Calculated properties

Crystal, Space group, System, Method, Work function [eV]
SrPtSi, P213, "(001) surface, 6.5 Å film", AM05, 2.89